First-principles data

Q: What does r²SCAN on r²SCAN+rVV10 geometries give for a surface Ru atom (bonded to H and 9 Ru; 1.2 Å below the adsorbate-free surface's top heavy atom) beside reacted SiH2(NMe2)2 (split into C4H12N2Si (on O and Ru) and 2 × H (on Ru)) on (0001) face of ruthenium with 25% of its hcp hollows filled by oxygen in a 2×2 superstructure (surface concentration Γ = 0.99 nm⁻²) (remark: other products may be lower)?
A: The ground-state QTAIM charge of Ru is 0.04 e and the Ru Bader charge (core-hole state, incl. hole charge) is -0.26 e.

Q: What does r²SCAN on r²SCAN+rVV10 geometries give for a surface Ru atom (bonded to H, 6 Al and 4 Ru, and to C of the adsorbate; 0.1 Å above the adsorbate-free surface's top heavy atom; one of 2 alike) beside reacted Ru(EtCp)2 (split into C14H17Ru (on Al and Ru) and H (on Ru)) on clean RuAl(110) surface (surface concentration Γ = 1.00 nm⁻²) (remark: other products may be lower)?
A: The ground-state QTAIM charge of Ru is -1.44 e, the Ru Bader charge (core-hole state, incl. hole charge) is -1.32 e and the highest minus lowest initial-state Ru 3d5/2 core-level shift (CLS) among like atoms is 0.11 eV.